Computed values

Task: estimate the r2SCAN result for Sn substituting for Co at the Σ11 (113)[1-10] symmetric tilt grain boundary in fluorite CoSi2 (most stable site, one solute atom per 0.94 nm²).
Answer: nearest Si neighbour distance from the Sn solute 2.58 Å, nearest Co neighbour distance from the Sn solute 2.63 Å and site volume of the Sn solute from Voronoi tessellation 17.0 Å³